DFT results

crystal; system; method; remark; initial-state In 1s binding-energy shift (relative to its element's mean in the defect-free film) [eV]; initial-state In 1s binding-energy shift (relative to the same atom without the defect) [eV]
amorphous In-Ga oxide (In:Ga = 1:1); "In atom (bonded to 5 O; 3.84 Å from the defect) (the lower in shift of 2 such) at an O vacancy holding one H (charge +1; as H on metal; the missing O was bonded to 1 In and 2 Ga; nearest metals Ga at 1.6 Å, In at 2.1 Å, Ga at 2.1 Å, In at 3.5 Å and Ga at 3.7 Å)"; r2SCAN; "not checked against measurements; a learned potential made the glass; without the cell's charged background, about 0.2 eV higher per unit of positive charge; with the core hole its sign may differ"; -0.10; 0.09